Calculated properties

adlayer of OH on the Si-terminated (111) surface of NiSi2, slab area 1.15 × 10⁻¹⁴ cm² per cell
functional: RPBE//rev-vdW-DF2
remark: not checked against measurements
E_f per adsorbate at 0.9 nm⁻² (average, referenced to H2O(g) and H2(g)): -0.86 eV
E_f per adsorbate at 3.5 nm⁻² (average, referenced to H2O(g) and H2(g)): -0.86 eV
E_f per adsorbate at 5.2 nm⁻² (average, referenced to H2O(g) and H2(g)): -0.80 eV
E_f per adsorbate at 7.8 nm⁻² (average, referenced to H2O(g) and H2(g)): -0.75 eV

adsorbed CH on the (111) surface of molybdenum, slab area 1.2 × 10⁻¹⁴ cm² per cell
functional: RPBE//rev-vdW-DF2
remark: at best metastable in rev-vdW-DF2; lies above a mixture of thinner and denser layers in rev-vdW-DF2
E_f per adsorbate at 6.7 nm⁻² (average, referenced to CH4(g) and H2(g)): 0.99 eV

adlayer of CN on the Al-terminated (110) surface of Al3Ta, slab area 1.4 × 10⁻¹⁴ cm² per cell
functional: rev-vdW-DF2
remark: not checked against measurements; the surface itself rearranges; may be far too high, as forms that rebuild the surface were set aside
adlayer energy of formation normalized per adsorbate, 7.2 adsorbates per nm², reference gases CH4, NH3 and H2: 2.13 eV

an adlayer of atomic N on Co/Si-terminated CoSi2(110), 1.21 nm² cell
functional: r²SCAN+rVV10//rev-vdW-DF2
remark: not checked against measurements; lies above a mixture of thinner and denser layers in rev-vdW-DF2; may be too high, as it was run without spin
adlayer formation energy per adsorbate at 2.5/nm², with gas-phase N2 as the reference state: -0.60 eV